DFT-r2SCAN predicts that a C_{N} center (next to 3 Al and 1 Sc) in ordered Sc0.5Al0.5N (R3m, rhombohedral) (1 in every 14 substituted) has a net magnetic moment of the simulation cell (spin only) of 1 μ_B and a largest local spin magnetic moment μ_spin of 0.377 μ_B. DFT-PBE predicts that a Vac_{Ge} (q = 0) center in ordered Ge0.5Si0.5O2 (Cmmm, orthorhombic) (biaxial ε_∥ = +2% on (001) ≡ {001}_tet, 24 atoms/cell) (remark: doubtful: the moment doesn't fit the electron count, so bands are partly filled on this k-mesh) has a net magnetic moment of the simulation cell (spin only) of 3.24 μ_B and a largest local spin magnetic moment μ_spin of 0.483 μ_B. WC predicts that a Pb_{Sc} center in Ga1 O4 Sc1 Zn1 (R3m, rhombohedral) (1 in every 4 substituted) (remark: doubtful) has a net magnetic moment of the simulation cell (spin only) of 0.000 μ_B and a largest local spin magnetic moment μ_spin of 0.000 μ_B. DFT-r2SCAN predicts that a Vac_{Ge} (q = 0) center (site 3 of 3) in ordered Ge0.375Si0.625 (Cm, monoclinic) (calculated in a cell of 32 atoms) has a net magnetic moment of the simulation cell (spin only) of 1.991 μ_B and a largest local spin magnetic moment μ_spin of 0.125 μ_B.